* aqueous [Cr(SO4)(H2O)5]⁺, octahedral, quartet, ligand bound by 1 sulfuryl O; ligand, in any protonation state: sulfate: B3LYP-D4/C-PCM with 12 explicit outer waters (remark: a structure keeps a stray imaginary mode) mean bond length from Cr to the ligand's sulfuryl O 1.972 Å, mean bond length ⟨Cr–Ow⟩ 1.999 Å, count of donated hydrogen bonds to outer-sphere water 8, total number of HBs accepted from the outer solvating waters 4